DFT results

Crystal & Case & Method & Remark & log10 of the Ru(0001)/Si3N4 uptake rate ratio at 150 °C & log10 of the Ru(0001)/Si3N4 uptake rate ratio at 250 °C & log10 of the Ru(0001)/Si3N4 uptake rate ratio at 350 °C \\
\hline
clean Ru(0001) vs. a-Si3N4 bearing 4.3 NH2/nm² and 4.3 NH/nm² & initial uptake of bis(ethylcyclopentadienyl)ruthenium after the inhibitor chlorotrimethylsilane (100 Pa; a layer with a one-molecule gap in each cell wherever it stays), p_precursor = 10 Pa & transition-state theory on rev-vdW-DF2//r2SCAN+rVV10 (no better than guessing on published processes) & this method missed its lab check on sticking probabilities; first steps on ideal surfaces, not a film's selectivity; one patch of a glass that a learned potential made; the slab has a lower form; this approach missed its lab check on selectivity; uptake on Ru(0001) may be too high; uptake on Si3N4 is rough & 24.3 & 20.7 & 18.2 \\